| Formula | Space group | System | Theory | Surface energy [J/m2] |
|---|---|---|---|---|
| SnV(10-10) surface | P6/mmm, No. 191 | 12.5 Å film | LDA | 1.7 |